How well do first-principles methods describe ScNi4Au (F-43m)?

Lattice constant a: calculated: r2SCAN meta-GGA 6.755 Å | experiment: 6.828 Å (MgSnCu4 type, X-ray powder diffraction)